When CI3F (Pnma) is calculated with r²SCAN+rVV10 (remark: doubtful), the average electron effective mass is 1.75 m₀.

We ran PET-OMAD-S (machine-learned potential) on orthorhombic InGa2Al4P7 (No. 44) and found that its E_f is -0.5 eV per atom.

When tetragonal Y2Ag5Si2 (No. 123) is calculated with HSE06, the bulk modulus is 83 GPa.

When rhombohedral YZr2Co4Zn (No. 166) is calculated with LDA, the magnetization M is 0.1 μB/atom.

We ran PET-OMAD-S (machine-learned potential) on tetragonal TiSiSe (No. 129) and found that its E_f is -1.0 eV per atom.

When rhombohedral Mg2InN (No. 166) is calculated with HSE06, the bulk modulus is 65 GPa.

We ran PET-OMat-S (machine-learned potential) on rhombohedral MnNiS2 (No. 166) and found that its C44 is 6.31 GPa and its ν (Hill average) is 0.376.

When monoclinic SrO2 (No. 15) (strained +2.25% in shear between [010] and [001]) is calculated with HSE06, the computed VBM–CBM gap is 5.1 eV.